Computed values

With DFT (r2SCAN), we obtain for the (110) Zr₂AuAg surface in P4/mmm, No. 123 (8.6 Å film) a specific surface energy of 1.45 J m-2.

Calculations on the (100) In₃Al₂P₃As₂ surface in Imm2, No. 44 (4.1 Å film) with DFT (r2SCAN) yield a specific surface energy of 0.61 J m-2.

With DFT (r2SCAN), we obtain for the (100) Pb₇S₃Se₄ surface in C2/m, No. 12 (8.6 Å film) a specific surface energy of 0.42 J m-2.

Calculations on the (110) Y₃ScAl₄ surface in P4/mmm, No. 123 (4.9 Å film) with AM05 (remark: doubtful: it includes the strain energy of another functional's geometry) yield a specific surface energy of 1.32 J m-2.

With DFT (r2SCAN), we obtain for the (100) SrAg₂In₅ surface in Immm, No. 71 (11.0 Å film) a specific surface energy of 0.61 J m-2.

With DFT (PBEsol), we obtain for the (112̄0) SnGe₄S₂Se₃ surface in R3m, No. 160 (7.8 Å film) a specific surface energy of 0.30 J m-2.

With r2SCAN+SOC, we obtain for the (110) La₄CuZn surface in P4/mmm, No. 123 (5.2 Å film) (remark: doubtful: it includes the strain energy of another functional's geometry) a specific surface energy of 0.79 J m-2.

With PET-OMat-S (machine-learned potential), we obtain for the (001) Ni₄AgS₈ surface in F4̄3m, No. 216 (4.8 Å film) a specific surface energy of 0.25 J m-2.